With HSE06 hybrid DFT, we obtain for Ga-site Mo in alpha-GaN (charge +2, spin 1/2, about Cs symmetry, nucleus: Ga with 4 N at 1.92 to 2.03 Å, 3.22 Å from the atom with the most spin, mean of 2 alike) (remark: the isotropic part lacks core polarization) an isotropic hyperfine parameter a(⁶⁹Ga) of 72.7 MHz and an axial hyperfine coupling constant b of ⁶⁹Ga (with A∥ = a + 2b) of 4.70 MHz.